Q: What does HSE06 give for PbSn3Br8 [R-3m, No. 166]?
A: The theoretical Eg^dir is 2.82 eV, the theoretical electronic band gap Eg with SOC included is 2.55 eV and the theoretical Eg^dir (with SOC) is 2.64 eV.

Task: estimate the HSE06 result for CaPaAsO2 [I4mm, No. 107].
Answer: theoretical Eg^dir 0.87 eV, theoretical electronic band gap Eg with SOC included 0.51 eV and theoretical Eg^dir (with SOC) 0.63 eV